Computed values

Q: What does rev-vdW-DF2 on r²SCAN+rVV10 geometries give for the reaction Al-O + H2 → Al-H + H-O of one molecule with one Al-O bond in amorphous phase of Al$_2$SiO$_5$ (at one 1.87 Å bond picked as typical, with the attacked Al bonded to 5 O, and the leaving O to 4 Al at angles of 84°, 123° and 138° to the bond) (remark: barely checked against measurements; a learned potential made the glass; probably about 0.2 eV too low, to judge by coupled cluster on molecules; the search is unsure in glasses with a metal)?
A: The transition-state energy (relative to the free gas and the empty glass) is 2.81 eV and the activation barrier (from the molecule's lowest state beside the bond) is 2.50 eV.

Q: What does PBE0-D3(BJ) on r²SCAN+rVV10 geometries give for the reaction Y-O + NH3 → Y-NH2 + H-O of one molecule with one Y-O bond in amorphous Y2O3 (at one 2.12 Å bond picked for a low transition state, with the attacked Y bonded to 5 O, and the leaving O to 4 Y at angles of 96°, 98° and 160° to the bond) (remark: barely checked against measurements; a learned potential made the glass; other bonds change too; probably about 0.2 eV too low, to judge by coupled cluster on molecules; the search is unsure in glasses with a metal; the attacked bond doesn't fully break)?
A: The transition-state energy (relative to the free gas and the empty glass) is -0.14 eV.

Q: What does rev-vdW-DF2//r²SCAN+rVV10 give for the etch step (*N)2(*NH)SiCl + HCl(g) + H2O(g) → (*N)(*NH)SiCl2 + *NH + H2O(g) (HCl breaking the Si-N back bond (to *N), with H2O as the proton's relay) on β-Si$_3$N$_4$(0001) with NH$_2$ and NH coverages of 6.0 and 6.0 nm⁻² (1.50 nm² cell) (remark: r2SCAN+rVV10 missed its lab check on barriers; a higher saddle may lie on the way)?
A: The transition-state energy (relative to the separated reactants) is 1.35 eV and the reverse barrier (from an intermediate) is 0.21 eV.

Q: What does r²SCAN+rVV10 give for the reaction Ge-Ge + HF → Ge-F + H-Ge of one molecule with one Ge-Ge bond in amorphous phase of GeSe (at one 2.62 Å bond picked for a low transition state, with the attacked Ge bonded to 2 Se and 2 Ge, and the leaving Ge to 1 Se and 2 Ge at angles of 81° and 101° to the bond) (remark: barely checked against measurements; a learned potential made the glass; other bonds change too; probably about 0.2 eV too low, to judge by coupled cluster on molecules)?
A: The transition-state energy (relative to the free gas and the empty glass) is 0.90 eV and the activation barrier (from the molecule's lowest state beside the bond) is 0.68 eV.

Q: What does r²SCAN on r²SCAN+rVV10 geometries give for the reaction Si-O + HCl → Si-Cl + H-O of one molecule with one Si-O bond in a-SiO$_2$ after densification (mean over 3 typical bonds) (remark: barely checked against measurements; the glass is a bond-switching model; probably about 0.2 eV too low, to judge by coupled cluster on molecules; at some sites the attacked bond doesn't fully break)?
A: The transition-state energy (relative to the free gas and the empty glass) is 2.68 eV and the activation barrier (from the molecule's lowest state beside the bond) is 1.21 eV.

Task: estimate the r²SCAN on r²SCAN+rVV10 geometries result for the reaction B-O + H2S → B-SH + H-O of one molecule with one B-O bond in BPSG (Si$_{28}$B$_6$P$_4$O$_{75}$ model, Si:B:P = 14:3:2) (at one 1.35 Å bond picked as typical, with the attacked B bonded to 3 O, and the leaving O to 1 B and 1 Si at an angle of 142° to the bond) (remark: barely checked against measurements; the glass is a bond-switching model; probably about 0.2 eV too low, to judge by coupled cluster on molecules).
Answer: transition-state energy (relative to the free gas and the empty glass) 2.18 eV and activation barrier (from the molecule's lowest state beside the bond) 2.01 eV

Q: What does HSE06-D3(BJ)//r²SCAN+rVV10 give for the etch step (*Si)SiI3 + I(g) → *Si• + SiI4(g) (I• breaking the last Si-Si back bond; once the site has reacted with 2 HI) on H-terminated Si(111) with one H per top-layer Si atom (1.15 nm² cell) (remark: this method missed its lab check on barriers; its electronic state is in doubt; other bonds change too; semilocal DFT tends to lower or remove radicals' barriers; the path was followed in a higher electronic state; without the halogen atom's spin-orbit coupling)?
A: The transition-state energy (relative to the separated reactants) is 0.63 eV.

Task: estimate the rev-vdW-DF2 on r²SCAN+rVV10 geometries result for the reaction As-Se + H2 → As-H + H-Se of one molecule with one As-Se bond in amorphous phase of As$_2$Se$_3$ (at one 2.45 Å bond picked as typical, with the attacked As bonded to 3 Se, and the leaving Se to 2 As at an angle of 85° to the bond) (remark: barely checked against measurements; a learned potential made the glass; probably about 0.2 eV too low, to judge by coupled cluster on molecules).
Answer: transition-state energy (relative to the free gas and the empty glass) 1.31 eV and activation barrier (from the molecule's lowest state beside the bond) 0.78 eV